Simulation summary

an O vacancy with added 2 F near the interface of SiO2 on Si0.75Ge0.25(001) strained to Si (1.8 angstroms inside the SiO2 (amorphous) from interface 1) was studied in r²SCAN (remark: one site in one model; its depth differs with its charge; not checked against measurements), where its binding energy (positive if bound) relative to 2 separate atoms of interstitial F 5.3 Å into the amorphous SiO2 (Fermi level at the VBM of Si0.75Ge0.25) equals 4.33 eV, its binding energy (positive if bound) relative to 2 separate atoms of interstitial F 5.3 Å into the amorphous SiO2 (Fermi level at mid-gap of Si0.75Ge0.25) equals 3.76 eV and its binding energy (positive if bound) relative to 2 separate atoms of interstitial F 5.3 Å into the amorphous SiO2 (Fermi level at the CBM of Si0.75Ge0.25) equals 3.19 eV.